* Ag2Ga2Se3S [C2]: HSE06+D3 net moment 0.00 μB per atom
* MnZrO3 [R-3]: hybrid DFT (HSE06) net moment 0.00 μB per atom